DFT results

Within HSE06, wurtzite Al0.67Sc0.33N co-doped with Mg (4.17% of cation sites) and Ti (4.17% of cation sites) (σ = 0, single SQS configuration, Al28Sc16Ti2Mg2N48) (remark: this method missed its lab check) is found to have a theoretical band gap (counting any defect levels) of 3.87 eV.
Within detailed balance with unit sticking on optB88-vdW//rev-vdW-DF2, the N2 adsorbate on Mo(321) (remark: the same calculation in rev-vdW-DF2 missed its lab check on binding energies) is found to have a log10 of the thermal desorption rate constant k_des in s⁻¹ at 200 °C of -2.1, a log10 of the thermal desorption rate constant k_des in s⁻¹ at 300 °C of 1.2 and a log10 of the thermal desorption rate constant k_des in s⁻¹ at 400 °C of 3.5.